HSEsol run on Sb4Se5S, sheet finished: calculated E_gap = 1.5 eV
RPBE+D3(BJ) run on vacancy-ordered double perovskite Cs2PbCl6 in Fm-3m, (111) surface, 12.5 Å film finished: ionization energy = 6.9 eV
PET-MAD-S 1.6 (machine-learned potential) run on tetragonal Ca₂TeSe in P4/mmm finished: bulk modulus B_0 = 44 GPa
DFT (PBE) run on Pb2Sn2I7Br, sheet finished: mixing enthalpy ΔH_mix with respect to PbSnBr₄ and PbSnI₄ in the same 2D structure = 1.313 meV atom⁻¹
DFT (PBEsol) run on rhombohedral In₃Ga₂P₂As₃ in R3m finished: E_form = -0.2 eV/atom
LAK run on rock-salt MgSe in Fm-3m, Sb substituting for Se, 1 in 16 (remark: doubtful: it includes the strain energy of another functional's geometry) finished: substitution energy E_sub = 4.0 eV
DFT-LDA run on monoclinic CoCu in C2/m, (100) surface, 16.2-Å-thick slab finished: WF = 5.2 eV
HSE06@PBE run on monoclinic Zn₃S₂Se in Cc, (010) surface, 17.2-Å-thick slab finished: calculated E_g^dir = 3.379 eV